First-principles data

We ran ωB97M-V/SMD//B3LYP-D4 on the intermediate in the aqueous oxidation of the Si-P bond of SiH2(OH)-PH2 (a cluster model of phosphorus-doped silicon) by peracetic acid with HF (3 further explicit waters, etchant at 1 mol/L, its parts already together, multistep oxidation; at this point: adduct) and found that its bond order (Wiberg) of the Si–P linkage to the departing fragment is 0.95, its partial charge on the central Si from IAO population analysis is 0.98 e and its partial charge on the leaving phosphorus from intrinsic atomic orbital analysis is -0.18 e.
When an ordered alloy with silicon at a site fraction x = 1/16 on the molybdenum sublattice of Mo (No. 229) (Mo15Si (Pm-3m), neutral cell, [100] uniaxial tension with lateral and shear stresses relaxed) is calculated with DFT (r2SCAN), the separation of the neighboring molybdenum atoms pulled apart most under tensile loading to 12.5% strain is 3.522 Å and the separation of the neighboring molybdenum atoms pulled apart most under tensile loading to 15% strain is 3.629 Å.
When initially bare tetragonal SrTiO3(001), TiO2-ended, after replacing 7.4 O per nm² by S (1.21 nm² surface cell) is calculated with r2SCAN+rVV10 (remark: a rebuilt layer, which a real surface needn't reach), the Bader charge state (average net charge) of newly added S attached to 2 Ti is -0.97 e and the mean S-Ti bond length for added S bonded to 2 Ti is 2.328 Å.
When a Ga atom (with a share of the trapped electrons; neighbours O at 1.87, 1.93 and 1.98 Å; nearest metal Ga at 2.47 Å; 1.66 Å from the defect) at an O vacancy holding one H (charge -1; as H on metal; the missing O was bonded to 2 Ga and 2 Zn; nearest metals Ga at 1.1 Å, Ga at 1.7 Å, Zn at 2.3 Å, Zn at 2.4 Å and Zn at 3.5 Å) in amorphous Ga-Zn-O with Ga:Zn = 1:1 is calculated with LAK on r2SCAN geometries (remark: such values missed their lab check; a learned potential made the glass; metals trap two of the electrons), the ⁷¹Ga quadrupole coupling constant (C_Q) is -22.5 MHz and the asymmetry parameter of the nuclear quadrupole interaction is 0.49.
When a 2-atom Bi cluster on a free monolayer of MoS2, with one top S in 16 missing (lowest form found, unreacted with the surface) is calculated with HSE06+D3(BJ)//r2SCAN+rVV10 (remark: the same calculation in r2SCAN+rVV10 missed its lab check; the flat form isn't level), the per-atom atomisation energy of the adsorbed cluster into gas-phase atoms, leaving the clean slab is 2.55 eV.
When Si_Zr–O_i in monoclinic ZrO2 (No. 14) (charge +1, spin 1/2, about C1 symmetry, nucleus: O with 1 O at 1.32 Å, 1 Si at 1.85 Å and 1 Zr at 2.71 Å, part of the defect and with the most spin) is calculated with hybrid DFT (HSE06) (remark: the sign means little, as η is near 1), the CQ(¹⁷O) is 12.2 MHz and the nuclear quadrupole coupling asymmetry η is 0.99.
We ran DFT (PBEsol) on a single Nb atom adsorbed at an A-type, square-microfaceted step of Ru(0001) and found that its relative energy of the lower-edge step site (terrace = 0) is -1.200 eV.
We ran HSE06 ΔSCF on r2SCAN+rVV10 geometries on a Cl atom (bonded to Si; one of 3 alike) of intact adsorbed SiCl4 on am-HfO2 with a surface F concentration of 6.7 at./nm² (at a coverage of 0.84/nm²) (remark: not checked against measurements; one small patch, and a learned potential made the glass; the surface is metastable, as it has a lower form; at best metastable, as a reacted form is lower) and found that its ΔBE(Cl 2p3/2) vs. Cl bonded to Si in SiCl4(g) is -0.04 eV.
When an N atom (in C6H18HfN3; bonded to 2 C and Hf) of reacted Hf(NMe2)4 (split into C6H18HfN3 (on O and Ti) and C2H6N (on Ti)) on bare rutile TiO2(110) (coverage 0.87 per nm²) is calculated with PBEsol ΔSCF on r2SCAN+rVV10 geometries (remark: not checked against measurements; other products may be lower), the N 1s core-electron binding energy shift (ΔCEBE) relative to N coordinated by 2 C and one Hf in the free TDMAH molecule is 0.78 eV.
When O_i in ordered Hf0.5Zr0.5O2 (No. 7) (net spin moment: 0 μB for charge 0, 1 μB for charge -1) is calculated with DD-r2SCAN (remark: a lower electronic state was found; one charge is never the lowest (negative U); such values missed their lab check), the ΔE_rel at q = 0, initial geometry q = -1 is 2.92 eV, the Huang–Rhys factor in charge state 0, starting from the geometry of charge state -1 is 48, the effective phonon energy ħΩ in charge state 0, along the 0/-1 configuration coordinate is 59 meV and the effective phonon energy ħΩ in charge state -1, along the 0/-1 configuration coordinate is 43 meV.
When the oxidation of the Si–Si bond in the silicon cluster model SiF3-SiH(SiH3)2 by HO2⁻ in aqueous solution (microsolvated by 3 additional H2O, c(etchant) = 1 mol/L, oxidation in multiple steps) is calculated with ωB97M-V/SMD//B3LYP-D4 (remark: this method missed its lab check), the Gibbs free energy of the reactant complex relative to the separated reactants at 25 °C is 11.3 kJ/mol, the free energy of the adduct intermediate relative to the isolated reactants at 25 °C is -59.9 kJ/mol, the free energy of the second transition state (Si–O bond forming, Si–Si and O–O bonds breaking, hydrogen transfer) with respect to the isolated reactants at 25 °C is -16.1 kJ/mol and the product-complex free energy at 25 °C, referenced to the free reactants is -588.0 kJ/mol.
We ran DFT (r2SCAN) on a Zn atom (bonded to 4 O; 3.69 Å from the defect) at an O vacancy (charge 0; the missing O was bonded to 1 In and 3 Zn; nearest metals In at 1.8 Å, Zn at 1.9 Å, Zn at 2.1 Å, Zn at 2.7 Å and Zn at 3.7 Å) in amorphous indium gallium zinc oxide with an atomic ratio of In:Ga:Zn = 5:1:6 (remark: such values missed their lab check; a learned potential made the glass) and found that its ⁶⁷Zn quadrupole coupling constant (C_Q) is -22.0 MHz and its asymmetry parameter of the nuclear quadrupole interaction is 0.15.
We ran optB86b-vdW on a bilayer of GaSe-type GaInS2 (S-In-Ga-S from the bottom) on ZrS2 in AbC BccB stacking (stacking written from the bottom layer up, anion sites capitalized, lattice mismatch fully accommodated by strain) (remark: not checked against measurements) and found that its VBM energy with the top-side vacuum level set to zero is -6.200 eV and its conduction band edge Ec relative to the vacuum level on the upper side is -5.038 eV.
We ran DFT (r2SCAN) on InAs (F-43m) (in shear on (111) along [1-10], other stresses relaxed) and found that its smallest indium–arsenic separation at maximum stress between atoms that were neighbours at zero strain is 2.62 Å and its max. In-As interatomic distance at max. stress (zero-strain neighbor list) is 2.72 Å.
When the aqueous equilibrium [VO(NH3)(H2O)4]²⁺ ⇌ [VO(NH3)(OH)(H2O)3]⁺ + H⁺ is calculated with PBE0-D3(BJ)/SMD//B3LYP-D4 with 12 explicit outer waters (remark: the same calculation in ωB97M-V/SMD missed its lab check; the method's mean absolute error on like measurements is 2.2 log units), the ionisation constant pKa at 25 °C is 3.8.
We ran hybrid DFT (HSE06) on In_Si–Cr_i in diamond cubic Si (charge 0, spin 5/2, about C3v symmetry, nucleus: Si with 4 Si at 2.32 to 2.42 Å and 1 Cr at 2.50 Å, 2.5 Å from the atom with the most spin, mean of 3 alike) (remark: the isotropic part lacks core polarization) and found that its isotropic hyperfine constant a(²⁹Si) is 8.82 MHz and its anisotropic ²⁹Si hyperfine constant b (A∥ = a + 2b) is 0.61 MHz.
When an extra Ni atom in amorphous Ta3N5 (charge +1, Fermi level at mid-gap, mean over cells' lowest sites) is calculated with DFT (r2SCAN) (remark: not checked against measurements; a learned potential made the glass), the E_sol (ref. bulk Ni) is -0.36 eV and the solution energy with a gas-phase Ni atom as reference is -4.95 eV.
When a primary knock-on aluminum atom in cubic AlAs (No. 216) (one 9.95 eV recoil event along [0.34 0.92 -1] in a 144-atom cell at 0 K, 4-fold coordinated by As, launched 49° from the vector to a bonded neighbour, initial line of flight passing 1.0 Å from the Al atom 3.9 Å ahead) is calculated with DFT (r2SCAN) (remark: not checked against measurements), the excess energy of the relaxed damaged cell over the undamaged cell is 5.43 eV.
We ran DFT (r2SCAN) on O_i in a-In-Zn-O (In:Zn = 5:1) (at a site where it relaxes in charge state 0 to a peroxide ion, with O–In bonds of 2.12 and 2.19 Å on one O and 2.18 and 2.42 Å on the other) (remark: a learned potential made the glass; not checked against measurements, and a related check on crystals missed; a single hole may be bound too weakly; one site in one model) and found that its trap depth Ec − Et (-/2-) is 0.56 eV and its trap level Et − Ev (-/2-) is 0.39 eV.
We ran LAK on r2SCAN geometries on 3C-SiC (F-43m) with Mg on 3.12% of the C sites (1.5×10²¹ cm⁻³) (periodic array of neutral dopants, at the undoped r2SCAN lattice, site symmetry 3m, no spin-orbit coupling) (remark: not checked against measurements; another form is close in energy, and other methods may prefer it; other states lie between the host-like edges) and found that its calculated occupied–unoccupied gap of the doped cell on the sampled k-grid is 0.508 eV.
When Ta_Cd in zinc-blende CdTe (net spin moment: 0 μB for charge +3, 1 μB for charge +2) is calculated with DD-r2SCAN + one-dimensional multiphonon theory with HSE06 coupling (remark: other routes probably dominate; such values missed their lab check badly, and real capture can be far faster), the direct multiphonon-emission cross section for valence-band hole capture at room temperature, q = +2 is 6.5e-23 cm².
When a primary knock-on boron atom in cubic BN (No. 216) (4-fold coordinated by N, 184 atoms in the cell, 0 K, knock-on direction ≈3° from [111] and 3° from an outward bond vector, N atom 1.6 Å ahead and 0.1 Å off that line, one run with recoil energy 39.1 eV) is calculated with HSE06 on r2SCAN geometries (remark: not checked against measurements), the excess energy of the relaxed damaged cell over the undamaged cell is 14.51 eV.
We ran DFT (r2SCAN) on an O atom (bonded to 3 Zn at 1.86 to 1.93 Å) in amorphous In-Ga-Zn oxide (In:Ga:Zn = 1:3:6) (defect-free, quenched sample 8) (remark: such values missed their lab check; a learned potential made the glass) and found that its NQCC C_Q for ¹⁷O is 4.34 MHz and its asymmetry parameter of the nuclear quadrupole interaction is 0.34.
We ran r2SCAN+rVV10 on a freestanding AlN thin film with (100) surfaces and 8 cation layers derived from the Fm-3m rocksalt structure (2×2 supercell, 2 HF adsorbed on each surface per 32 Å² cell) (remark: not checked against measurements; it may have no barrier to the lower form; sensitive to the arrangement of H; only metastable; the k-mesh can miss a band edge) and found that its average ionization potential of the two surfaces is 7.93 eV, its mean of the top- and bottom-surface EAs is 3.08 eV and its calculated band gap Eg (counting any surface states) is 4.85 eV.
We ran rev-vdW-DF2 on the band of the O-H stretch of OH bonded to Si (one mode per cell) at the reacting site after the step O-HfCl3* + tBuOH → O-HfCl2(OtBu)* + HCl (earlier: HfCl4 binds at O-H and loses Cl as HCl) on low-cristobalite SiO2(101) (single-silanol coverage: 4.9 nm⁻²) (cell area 1.6 nm²) (remark: not checked against measurements; the product may have lower forms) and found that its infrared band strength per cell for out-of-plane polarisation is 2.6 km/mol.
When a surface Ti atom (bonded to 5 N, and to C of the adsorbate; 0.1 Å above the adsorbate-free surface's top heavy atom) beside the adsorbed product of the step AlMe3 → AlMe2* + Me* on bare TiN(100) (coverage 0.86 per nm²) is calculated with r2SCAN on r2SCAN+rVV10 geometries (remark: the program warned about the relaxation's electronic state; the product may have lower forms), the ground-state q_Bader(Ti) is 1.93 e and the atoms-in-molecules (AIM) charge on Ti with the core vacancy present and its charge counted is 1.55 e.
We ran DFT (r2SCAN) on Hg-substituted InSb (F-43m, 3.12% Hg occupancy on the In site, 4.5×10²⁰ cm⁻³) (periodic impurities in the neutral charge state, lattice vectors from r2SCAN+rVV10 before doping) (remark: not checked against measurements) and found that its ⟨Δa/a⟩ expected on full cell relaxation is -0.054 %, its ratio of linear lattice strain to dopant concentration, ε/N is -1.19 Å^3 and its calculated lattice-strain component of ΔEg upon doping is 0.010 eV.
When an O atom (in C5HF6O2, which has no bond to the surface; bonded to C; accepting an H bond from N; one of 2 alike) of reacted hexafluoroacetylacetone (enol) (split into C5HF6O2 (with no bond to the surface) and H (on N)) on GaN(0001) surface with 3/4 of the topmost Ga atoms terminated by NH2 and the remaining 1/4 by NH3 (at a coverage of 0.95/nm²) is calculated with HSE06 ΔSCF on r2SCAN+rVV10 geometries (remark: its lab check passed, but had no case like this; the slab has an unscreened polarization field; the slab's own field lowers the top's lines by roughly 0.2 eV against the substrate's; other products may be lower), the O 1s BE (vs. E_vac of the adsorbate-free surface, one-point calibration to experiment) is 535.19 eV.
When O3 adsorbed on CH2CHCH2-precovered Rh(211) with 2.8 CH2CHCH2 per nm² (surface cell area 1.07 nm²) is calculated with rev-vdW-DF2 (remark: an adsorbed state may be short-lived; it may split as it lands), the nearest surface Rh distance from adsorbate O is 1.99 Å and the longest O–O bond in the adsorbed species is 1.43 Å.
We ran r2SCAN+rVV10 on an N atom (in C3H8N; bonded to 2 C, and to Ti of the surface) of reacted Ti(NEtMe)4 (split into C9H24N3Ti (on Si and Ti) and C3H8N (on Ti)) on bare C54-TiSi2(001) (coverage 0.64 per nm²) (remark: the thin slab distorts; the surface is metastable, as it has a lower form; other products may be lower) and found that its smallest bonded N–C distance is 1.45 Å, its longest N–C bond is 1.46 Å, its length of the N-Ti bond to the substrate is 1.98 Å and its Δz above the uppermost heavy atom of the adsorbate-free surface is 2.1 Å.
We ran DFT (PBEsol) on diffusion of the pair of substitutional S and a vacancy on Si sites in bulk NiSi2 (remark: the same calculation in r2SCAN missed its lab check) and found that its migration energy (Em) is 1.40 eV.
We ran r2SCAN+rVV10 on W_Sb in monoclinic BiSbTe3 (No. 10) (chemically ordered alloy) (remark: the spin is unsure) and found that its number of unpaired electrons per defect of charge 0 is 3 and its local magnetic moment on the W atom in charge state 0, within its PAW sphere is 2.27 μB.